Calculations on kilchoanite (Ca3O7Si2) with HSE06 yield a calculated band gap of 6.43 eV.

Calculations on Mg8N6Zn (No. 193) with HSE06 yield a calculated lowest direct bandgap of 2.20 eV, a density of 3.08 g/cm^3 and a decomposition energy (negative if stable) of 53 meV per atom.

Calculations on AgCoO4P (No. 2) with r2SCAN+U yield a formation energy of -1.77 eV/atom.

Calculations on Pb11MgSn4Te16 (Cm) with HSEsol yield a calculated band gap of 0.27 eV.